Nb1 Ta3 W2 (space group P4/mmm, #123) by PBEsol -> atomic volume 16.9 Å^3/atom